First-principles data

We ran SevenNet-l3i5 (machine-learned potential) on Sn2Si3Ge5 [I-4m2] and found that its bulk modulus is 66 GPa. We ran PBEsol on zinc-blende SiGe [F-43m] (-1% uniaxial strain along [111]) and found that its directionally averaged hole effective mass (harmonic mean) is 0.150 m0, its total energy per atom referenced to zero strain is 1.123 meV atom⁻¹ and its uniaxial stress (+ tensile, − compressive) is -1.621 GPa.